DFT results

Within r2SCAN on r2SCAN+rVV10 geometries, a surface Hf atom (bonded to 7 O; 1.4 Å below the surface's top heavy atom; one of 3 alike) of bare monoclinic HfO2(-111) is found to have a Bader charge on Hf in the ground state of 2.62 e and a Hf Bader charge (core-hole state, incl. hole charge) of 2.76 e. Interstitial lithium (Li_i) in Ta3N5 in Cmcm was studied in HSE06 + a hydrogenic model with r2SCAN's band mass (remark: a lower state may be missing; this method missed its lab check), where its ε(1+/0) − Ev equals 2.27 eV and its Ec − ε(1+/0) equals 0.00 eV. An In atom (neighbours O at 2.08, 2.09, 2.10, 2.11 and 2.23 Å; nearest metal Zn at 3.12 Å; 4.37 Å from the defect) at an O vacancy holding one H (charge 0; as H on metal; the missing O was bonded to 3 In and 1 Ga; nearest metals Ga at 1.9 Å, In at 2.6 Å, In at 2.6 Å, In at 3.2 Å and Ga at 3.2 Å) in amorphous InGaZnO4 of low density (5.53 g/cm³) was studied in r²SCAN (remark: a learned potential made the glass; this form is never the stable one in HSE06), where its local s spin magnetization inside the PAW sphere equals 0.001 electrons, its p-electron spin moment of the atom within its PAW sphere equals 0.001 electrons and its net spin of d character in the atom's projector augmented-wave sphere equals 0.001 electrons. Within LAK with a full core hole on r2SCAN geometries, an O atom (neighbours In at 2.07 Å (which has 5 O), In at 2.17 Å (6 O), In at 2.24 Å (6 O); 2.66 Å from the defect) at an O vacancy (charge +2; the missing O was bonded to 4 In; nearest metals In at 2.1 Å, In at 2.2 Å, In at 2.3 Å, In at 2.7 Å and In at 3.5 Å) in amorphous In2O3 (remark: such values missed their lab check; a learned potential made the glass; the structure isn't a minimum in HSE06; includes a lasting rearrangement of the glass) is found to have a defect-induced shift of the same atom's O K-edge onset of -0.57 eV and a ΔE_centroid (O K-edge XAS, relative to the same atom without the defect) of -0.09 eV.